Calculated properties

[DD-RSH-CAM with spin-orbit coupling] monoclinic HgSH (P2_1/c): computed energy band gap = 2.92 eV
[hybrid DFT (HSE06)] K2SnO3 (Pnma): computed energy band gap = 3.93 eV
[hybrid DFT (HSE06)] rhombohedral La4MgMo2O12 (R-3): computed energy band gap = 1.77 eV
[r2SCAN+rVV10] CuPt-ordered GaAlAs2: computed energy band gap = 1.37 eV
[hybrid DFT (HSE06)] orthorhombic CaV5O7 (Cmcm): computed energy band gap = 1.34 eV
[hybrid DFT (HSE06)] monoclinic Ge3Se4 (P2_1/c): computed energy band gap = 0.95 eV
[hybrid DFT (HSE06)] AuInSe2 (I-42m): computed energy band gap = 2.51 eV
[HSE06+D3] monoclinic SiSeS (P2_1/c): computed energy band gap = 3.36 eV